Crystal  Space group  Functional  Remark  Energy of mixing from Hg2MgO3 and Cd2MgO3 in the Cmc21 structure [meV/atom]
Cd₃HgMg₂O₆  P1, No. 1  HSE06 hybrid DFT  doubtful: it includes the strain energy of another functional's geometry  -1.316